Compound & Case & Functional & Remark & Result \\
\hline
amorphous Ga-Zn oxide (Ga:Zn = 2:1) & O atom (bonded to 3 Ga; 3.80 Å from the defect) at interstitial H (charge -1; as a hydroxyl; nearest metals Ga at 2.4 Å, Ga at 2.6 Å, Ga at 2.9 Å, Zn at 3.0 Å and Ga at 3.1 Å) & LAK on r²SCAN geometries & such values missed their lab check; a learned potential made the glass; metals trap two of the electrons & quadrupole coupling C_Q of ¹⁷O 5.50 MHz \\
a-InGaZnO (In:Ga:Zn = 3:1:2) & O atom (neighbours Zn at 1.95 Å (which has 4 O), In at 2.13 Å (5 O), In at 2.16 Å (5 O), In at 2.17 Å (6 O); 2.59 Å from the defect) at an O vacancy (charge 0; the missing O was bonded to 4 In; nearest metals In at 2.0 Å, In at 2.1 Å, In at 2.2 Å, In at 2.6 Å and Ga at 3.5 Å) & r2SCAN & such values missed their lab check; a learned potential made the glass; includes a lasting rearrangement of the glass & quadrupole coupling C_Q of ¹⁷O 2.21 MHz; field-gradient asymmetry η 0.82 \\
amorphous In-Ga-Zn oxide (In:Ga:Zn = 2:1:2) & O atom (bonded to 2 In and 1 Zn; 3.02 Å from the defect) at two interstitial H from a split H2 (charge 0; as one H on metal and a hydroxyl; the metals nearest to either H are Zn at 1.6 Å, In at 2.7 Å, In at 2.8 Å, Zn at 2.8 Å and In at 3.1 Å) & LAK on r²SCAN geometries & such values missed their lab check; a learned potential made the glass; the sign means little, as η is near 1 & quadrupole coupling C_Q of ¹⁷O -2.70 MHz \\
a-InGaZnO (In:Ga:Zn = 2:3:1) & O atom (bonded to 3 Ga; 3.72 Å from the defect) at interstitial H (charge +1; as a hydroxyl; nearest metals Ga at 2.4 Å, Ga at 2.6 Å, In at 2.7 Å, Ga at 2.8 Å and Ga at 3.0 Å) & r2SCAN & such values missed their lab check; a learned potential made the glass & quadrupole coupling C_Q of ¹⁷O 5.50 MHz; field-gradient asymmetry η 0.30 \\
a-InGaZnO (In:Ga:Zn = 4:1:1) & O atom (of a hydroxyl; neighbours Zn at 2.12 Å (which has 5 O), In at 2.18 Å (5 O), In at 2.34 Å (6 O); H at 0.987 Å; 0.99 Å from the defect) at interstitial H (charge +1; as a hydroxyl; nearest metals In at 2.5 Å, Zn at 2.5 Å, In at 2.6 Å, In at 2.8 Å and In at 3.0 Å) & LAK on r²SCAN geometries & such values missed their lab check; a learned potential made the glass & quadrupole coupling C_Q of ¹⁷O -4.73 MHz; field-gradient asymmetry η 0.52 \\
a-InGaZnO (In:Ga:Zn = 1:2:1) & O atom (bonded to 1 In and 2 Ga; 3.37 Å from the defect) at interstitial H (charge -1; as H on metal; nearest metals Zn at 1.6 Å, Ga at 1.8 Å, Ga at 2.6 Å, Ga at 3.2 Å and In at 3.2 Å) & LAK on r²SCAN geometries & such values missed their lab check; a learned potential made the glass; usually not the lowest form at this charge; includes a lasting rearrangement of the glass & quadrupole coupling C_Q of ¹⁷O -4.23 MHz \\
a-InGaZnO (In:Ga:Zn = 1:3:6) & O atom (bonded to 1 Ga and 3 Zn; 3.10 Å from the defect) at an O vacancy (charge +2; the missing O was bonded to 1 Ga and 2 Zn; nearest metals Zn at 2.3 Å, Zn at 2.4 Å, Ga at 2.5 Å, Zn at 2.9 Å and Ga at 3.0 Å) & r2SCAN & such values missed their lab check; a learned potential made the glass & quadrupole coupling C_Q of ¹⁷O -2.35 MHz; field-gradient asymmetry η 0.37 \\
amorphous Ga-Zn mixed oxide with a molar Ga-to-Zn ratio of 5:1 & O atom (bonded to 3 Ga and 1 Zn at 1.84 to 2.14 Å), defect-free, quenched sample 7 & r²SCAN with semicore states & such values missed their lab check; a learned potential made the glass & quadrupole coupling C_Q of ¹⁷O 2.99 MHz \\
amorphous In2O3 & O atom (bonded to 4 In; 2.73 Å from the defect) at an O vacancy holding one H (charge -1; as H on metal; the missing O was bonded to 3 In; nearest metals In at 1.7 Å, In at 1.9 Å, In at 2.2 Å, In at 3.3 Å and In at 3.7 Å) & r2SCAN & such values missed their lab check; a learned potential made the glass; the structure isn't a minimum in HSE06; it may ionize in a larger cell; metals trap two of the electrons, and in HSE06 such forms are almost never as stable as charge +1 & quadrupole coupling C_Q of ¹⁷O 2.33 MHz; field-gradient asymmetry η 0.51 \\
amorphous In-Ga mixed oxide with a molar In-to-Ga ratio of 3:1 & O atom (bonded to 3 In and 1 Ga; 3.43 Å from the defect) at interstitial H (charge -1; as a hydroxyl; nearest metals Ga at 2.3 Å, In at 2.7 Å, In at 2.8 Å, In at 2.9 Å and In at 3.1 Å) & r2SCAN & such values missed their lab check; a learned potential made the glass; metals trap two of the electrons, and in HSE06 such forms are almost never as stable as charge +1; includes a lasting rearrangement of the glass & quadrupole coupling C_Q of ¹⁷O 2.43 MHz; field-gradient asymmetry η 0.82 \\
amorphous In-Zn mixed oxide with a molar In-to-Zn ratio of 1:5 & O atom (bonded to 4 Zn; 3.19 Å from the defect) at interstitial H (charge -1; as a hydroxyl; nearest metals Zn at 2.4 Å, Zn at 2.4 Å, Zn at 2.6 Å, Zn at 2.8 Å and In at 2.9 Å) & LAK on r²SCAN geometries & such values missed their lab check; a learned potential made the glass; it may ionize in a larger cell; metals trap two of the electrons, and in HSE06 such forms are almost never as stable as charge +1 & quadrupole coupling C_Q of ¹⁷O -1.70 MHz \\
amorphous Ga-Zn mixed oxide with a molar Ga-to-Zn ratio of 1:1 & O atom (bonded to 1 Ga and 3 Zn; 2.52 Å from the defect) at an O vacancy holding one H (charge +1; as H on metal; the missing O was bonded to 2 Ga and 2 Zn; nearest metals Ga at 1.8 Å, Ga at 2.1 Å, Zn at 2.4 Å, Zn at 2.4 Å and Zn at 3.5 Å) & r2SCAN & such values missed their lab check; a learned potential made the glass & quadrupole coupling C_Q of ¹⁷O -3.56 MHz; field-gradient asymmetry η 0.71 \\